Computed values

| formula | symmetry | system | method | remark | result |
|---|---|---|---|---|---|
| polar o-phase ZrO2:Ge (12.5% of cations) with the Ge atoms clustered on neighbouring sites | - | Zr28Ge4O64 supercell, zero stress | r²SCAN | - | εr^S (static, mean) 27.9; ε11^S (static, a = long axis) 20.6; static relative permittivity εr along the b axis at constant strain 28.7; εcc(0) at fixed strain, c being the polar axis 34.3 |
| two-quintuple-layer α-In2Se3 slab with stacking sequence AcBbA-BcCaB and both tetrahedral sides adjoining the van der Waals gap | - | stacking listed bottom to top, anions in uppercase, under an out-of-plane electric field D/ε0, positive pointing up, fixed atomic positions | r2SCAN+rVV10 | not checked against measurements | calculated E_CBM − E_VBM at 2 V/nm 0.742 eV |
| O_i defect in amorphous In-Ga-Zn oxide, cation ratio In:Ga:Zn = 2:1:3 | - | site whose q = 0 relaxed structure is a peroxide, cation distances 2.09 Å (In) and 2.19 Å (In) for one O, 2.20 Å (In) and 2.24 Å (Zn) for the other | HSE06 | a learned potential made the glass; not checked against measurements, and a related check on crystals missed; one site in one model | trap level Et − Ev (2−/0) 1.34 eV |
| monoclinic ZrO2 | P21/c | Cu on Zr's site, charge +2, spin 3/2, about C1 symmetry, nucleus: Zr with 7 O at 2.04 to 2.36 Å, 2.36 Å from the atom with the most spin | PBEsol on HSE06 geometries | hardly checked against measurements for such a metal; a lower, rearranged state exists; the ground state is unsure; the isotropic part is numerically unsure by about 3 MHz; the isotropic part lacks core polarization | ⁹¹Zr isotropic hyperfine coupling constant 4.55 MHz |
| α-quartz SiO2 | P3_221, No. 154 | Ag_i, charge 0, spin 1/2, about C2 symmetry, nucleus: O with 2 Si at 1.62 to 1.63 Å, 2.96 Å from the atom with the most spin, mean of 2 alike | r2SCAN on HSE06 geometries | this charge is never the stable one; in a test radical the isotropic part was over 25% off the all-electron value | a_iso(¹⁷O) -15.0 MHz; ¹⁷O axial hyperfine parameter b with A∥ = a + 2b -0.93 MHz |
| (2×2) phase of fcc-site O on Ir(111) at 1/4 ML coverage | - | N atom (bonded to 2 C and Hf, and to Ir of the surface; one of 2 alike) of intact adsorbed Hf(NMe2)4, θ = 0.98 nm⁻² | PBEsol ΔSCF on r2SCAN+rVV10 geometries | its lab check passed, but had no case like this | N 1s XPS peak position on a Fermi-referenced binding-energy scale calibrated with one measured line 398.04 eV |
| [Al(H2O)6]³⁺(aq) + C4H4O6²⁻(aq) ⇌ [Al(C4H4O6)(H2O)4]⁺(aq) + 2 H2O | - | ligand, in any protonation state: L-tartrate | ωB97M-V/SMD//B3LYP-D4 with 12 explicit outer waters plus a DLPNO-CCSD(T) correction found without them | the same calculation in ωB97M-V/SMD missed its lab check; the method's mean absolute error on like measurements is 2.3 log units | log₁₀ K_bind (25 °C) 8.2 |
| Si(100) (2×1) reconstructed surface with every dimer atom capped by one H | - | reaction Si-H* + MoO2Cl2 → Si-(MoO2Cl2·H)*, surface cell area 1.18 nm² | r2SCAN+rVV10 | this method missed its lab check on barriers; a lower, reacted state exists | activation energy Ea referenced to the adsorbed state 0.69 eV |
| amorphous TiO2 with 4.1 OH/nm² | - | reaction O-H* + MoO2Cl2 → O-MoO2Cl* + HCl at a full inhibitor layer of butanethiol (bound by BuSH + OH* → C4H9S* + H2O; 2.7 per nm²), surface cell area 1.46 nm² | ωB97M-V//r2SCAN+rVV10 | not checked against measurements; one patch of a glass that a learned potential made | ΔE_rxn (separated reactants → adsorbed products) -0.67 eV |
| borophosphosilicate glass (Si28B6P4O75, B:P:Si = 3:2:14) | - | reaction P-O + H2O → P-OH + H-O of one molecule with one P-O bond, one representative bond, r = 1.56 Å, attacked atom P (neighbors O ×4), leaving atom O (neighbors P ×1, Si ×1, bond angle 151°) | r2SCAN+rVV10 | barely checked against measurements; the glass is a bond-switching model; other bonds change too; probably about 0.2 eV too low, to judge by coupled cluster on molecules; the highest of 2 saddles; the H passes by way of another atom; includes the molecule's move from another atom, where it may react more easily; a higher saddle may lie on the way | energy barrier relative to the most stable pre-reaction complex at the bond 2.17 eV |
| α-In2Se3-like monolayer Ga2Se3 | - | at +4% biaxial strain, uniform polarization reversal at fixed lattice, starting with the fourfold metal below and sixfold above, s is the path length over all atoms | r2SCAN+rVV10 | not checked against measurements | electrostatic potential difference at s = 2.17 Å (top vacuum minus bottom vacuum) -0.15 V; electrostatic potential difference at s = 2.46 Å (top vacuum minus bottom vacuum) 0.00 V |
| the gas-phase dissociative electron attachment e⁻ + Ni(dmamp)2 → Ni(dmamp)⁻ + dmamp | - | dmamp: 1-dimethylamino-2-methyl-2-propoxo | ωB97M-V//ωB97X-D3(BJ) | not checked against measurements; the double hybrid and the other functionals disagree; a ground state's spin is unsure | thermochemical threshold at 0 K 4.29 eV |
| a-InGaZnO4 (low density, 5.53 g/cc) | - | O atom (bonded to 2 In, 1 Ga and 1 Zn; 3.49 Å from the defect) at interstitial H (charge +1; as a hydroxyl; nearest metals In at 2.5 Å, Zn at 2.6 Å, Zn at 2.8 Å, Ga at 2.9 Å and Zn at 3.2 Å) | r²SCAN | not checked against measurements; a learned potential made the glass; without the cell's charged background, about 0.2 eV higher per unit of positive charge; with the core hole its sign may differ | initial-state O 1s binding energy relative to the average for oxygen in the defect-free film 0.90 eV; change in the atom's initial-state O 1s binding energy on introducing the defect 0.21 eV |
| gas-phase reaction GeH3(NMe2) → GeH4 + MeN=CH2 | - | - | transition-state theory on PBE0-D3(BJ) | not checked against measurements | log10 k∞ (s⁻¹) at 200 °C -21.7; log10 k∞ (s⁻¹) at 300 °C -15.6; log10 k∞ (s⁻¹) at 400 °C -11.3 |
| C2H4(ads) on W(110) | - | - | rev-vdW-DF2 | this method missed its lab check | E_ads (negative if bound) -1.88 eV; ΔEf [CH4(g)/H2(g) reference] 0.48 eV |
| H loss from cyclo[C(CH)CHCHCHCH]* to the surface, giving cyclo[C(C)CHCHCHCH]* + H*, on Rh(111) | - | - | rev-vdW-DF2 | - | d(C–H) at the transition state for the bond being cleaved 1.58 Å; ν‡ (magnitude of the imaginary frequency, fixed slab) 809 1/cm; net atomic Bader charges summed over the adsorbate in the transition state -0.39 e; ZPE correction to the forward barrier -0.13 eV |